Computed values

Within PBEsol, TiSnPb2O6 [P4/mmm] (P = 9 GPa) is found to have a ΔV/V of -4.516 %.